BaAlGaPo4 (I222)
functional: hybrid DFT (HSE06)
V/N: 38 Å³ per atom

BiRbS2 (R-3m, rhombohedral)
functional: WC
V/N: 28 Å³ per atom

Ba3NbO9Sn2 (P-3m1, trigonal)
functional: HISS
V/N: 14 Å³ per atom

half-Heusler GePtTi (F-43m, cubic), -3% biaxial strain in the (110) plane
functional: TPSS
V/N: 17 Å³ per atom

Ca2BiBr (R-3m), +2% uniaxial strain along [0001]
functional: r2SCAN+SOC
V/N: 33 Å³ per atom

Ca2PdCuP2 (P-6m2)
functional: HISS
V/N: 19 Å³ per atom

CoIrMnSn (Pmmm, orthorhombic)
functional: DFT (LDA)
V/N: 14 Å³ per atom

AgZn5 (P-62m, hexagonal)
functional: MACE-MPA-0 (machine-learned potential)
V/N: 15 Å³ per atom

AsCu3Te4 (I-42m, tetragonal), -1% uniaxial strain along [100]
functional: DFT (r2SCAN)
V/N: 26 Å³ per atom

Ga2Al3As3Sb2 (Imm2), +3% biaxial strain in the (001) plane
functional: DFT (r2SCAN)
V/N: 26 Å³ per atom

Mg4NiRh (Cmmm), -3% biaxial strain in the (010) plane
functional: DFT (PBEsol)
V/N: 16 Å³ per atom

CdIn3Mg2Sc6 (C2/m, monoclinic), +2.4% biaxial strain in the (100) plane
functional: DFT (PBEsol)
V/N: 22 Å³ per atom

CaMgZn (I4mm, tetragonal)
functional: DFT (LDA)
V/N: 22 Å³ per atom

Be2CdHg2Te5 (R3m, rhombohedral)
functional: DFT (PBEsol)
V/N: 29 Å³ per atom

Ag2HgS2Se2Si (Fmm2, orthorhombic)
functional: DFT (LDA)
V/N: 23 Å³ per atom

In4As3Sb (R3m)
functional: hybrid DFT (HSE06)
V/N: 30 Å³ per atom